DFT results

Calculations on Ti3PtGe4 [Pm, #6] with PET-OMAD-S (machine-learned potential) yield a frequency of the lowest Γ-point optical mode (negative values denote imaginary frequencies) of 73.99 cm-1.